Crystal; Symmetry; Functional; Volume per atom [Å³/atom]
Au2HfSSe2; No. 12; WC; 22.4